Computed values

1. pristine Rh(111), surface Rh atom (bonded to 9 Rh, and to Co of the adsorbate; level with the adsorbate-free surface's top heavy atom) beside the adsorbed product of the step CoCp(CO)2 → Co(C5H5)(CO)* + CO*, at a coverage of 1.01/nm²: r2SCAN on r2SCAN+rVV10 geometries (remark: the product may have lower forms) ground-state Bader charge of Rh -0.09 e, Bader charge of Rh with the core hole (hole charge included) -0.21 e
2. AlNi [Pm-3m, no. 221], Rh<sub>Ni</sub> center: r2SCAN QTAIM atomic charge q(Rh) -2.85 e, local magnetic moment on Rh 0.0 Bohr magnetons, defect relaxation volume 3.8 Å3, closest Rh-Al contact 2.52 Å, closest Rh-Ni contact 2.86 Å
3. Cu [Fm-3m, no. 225], Rh substituting for Cu at the (111) coherent twin boundary: r2SCAN Bader charge of Rh at the site nearest the fault plane -0.42 e, d<sub>NN</sub>(Rh), site closest to fault plane 2.557 Å, Q<sub>Bader</sub>(Rh), far from the fault -0.42 e, nearest-neighbor distance of Rh far from the fault 2.556 Å, relaxation volume at a bulk-like site far from the fault plane 3.0 Å3
4. Rh single atom + V_Se(top) in free-standing 1T-HfSe<sub>2</sub> monolayer, adatom arriving from the upper side, at its relaxed position: r2SCAN+rVV10 electrons lost by Rh according to Bader charge analysis -1.03 e, shortest Rh–Hf distance d<sub>min</sub> 2.53 Å
5. Rh interstitial in a-TiSi, relaxed from the largest voids, site-averaged: r2SCAN (remark: a learned potential made the glass) atoms-in-molecules (AIM) charge on Rh in its relaxed site -1.53 e, volume enclosed by the zero-flux surfaces around Rh at its equilibrium site 19.2 Å3, magnetic moment of Rh at its equilibrium site 0.0 Bohr magnetons, d<sub>NN</sub> of Rh at its relaxed site 2.30 Å
6. Rh_Ta in a-Ru<sub>50</sub>Ta<sub>50</sub>, avg. over sites: r2SCAN (remark: a learned potential made the glass) electrons lost by Rh according to Bader charge analysis -0.70 e, volume of the Bader basin of Rh 17.2 Å3, Rh magnetic moment 0.0 Bohr magnetons, d<sub>min</sub>(Rh–X), X = any neighbouring atom 2.55 Å
7. h-BN monolayer, free-standing, with a 21.8° tilt grain boundary of 5- and 7-membered rings with like-atom N-N bonds, and one Rh atom, adatom arriving from the upper side, at its relaxed position: r2SCAN+rVV10 electrons lost by Rh according to Bader charge analysis 0.08 e, site-projected moment of Rh (Hirshfeld scheme) 0.93 Bohr magnetons, total spin magnetic moment 1 Bohr magnetons, shortest Rh–B distance d<sub>min</sub> 2.10 Å, shortest Rh–N distance d<sub>min</sub> 2.29 Å
8. Rh on Ta's site in amorphous Ta4N5, mean over sites: r2SCAN (remark: a learned potential made the glass) electrons lost by Rh according to Bader charge analysis -0.01 e, volume of the Bader basin of Rh 17.1 Å3, Rh magnetic moment 0.0 Bohr magnetons, d<sub>min</sub>(Rh–X), X = any neighbouring atom 2.07 Å
9. Rh interstitial in a-Si<sub>3</sub>N<sub>4</sub>, charge state +1, averaged over cells: r2SCAN (remark: a learned potential made the glass; the guest binds to a flaw of the glass in some cells) Bader charge of rhodium (Rh) at the beginning of the diffusion hop 0.22 e, M<sub>tot</sub> (initial state of migration) 0 Bohr magnetons, d<sub>min</sub>(Rh–X), X = any atom, migration initial state 2.03 Å, lattice strain energy of the amorphous network before the migration jump 1.95 eV
10. Rh adatom on free-standing 1H-WS<sub>2</sub> monolayer with a WS_3 vacancy cut from the upper face, one W removed with three of its S neighbours, landing site for approach from below: r2SCAN+rVV10 electrons lost by Rh according to Bader charge analysis 0.01 e, site-projected moment of Rh (Hirshfeld scheme) 0.10 Bohr magnetons, total spin magnetic moment 1 Bohr magnetons, shortest Rh–S distance d<sub>min</sub> 2.28 Å, shortest Rh–W distance d<sub>min</sub> 2.85 Å
11. an extra Rh atom in amorphous Ru46W28N26, relaxed from the largest voids, mean over sites: r2SCAN (remark: a learned potential made the glass) atoms-in-molecules (AIM) charge on Rh in its relaxed site -0.02 e, volume enclosed by the zero-flux surfaces around Rh at its equilibrium site 15.5 Å3, magnetic moment of Rh at its equilibrium site 0.0 Bohr magnetons, d<sub>NN</sub> of Rh at its relaxed site 2.12 Å
12. single Rh atom on freestanding graphene with a H-terminated four-atom hole (one C and its three neighbours), one H on each of 6 rim atoms, at its adsorption site: r2SCAN+rVV10 electrons lost by Rh according to Bader charge analysis 0.23 e, site-projected moment of Rh (Hirshfeld scheme) 0.05 Bohr magnetons, total spin magnetic moment 1 Bohr magnetons, shortest Rh–H distance d<sub>min</sub> 1.75 Å, shortest Rh–C distance d<sub>min</sub> 1.97 Å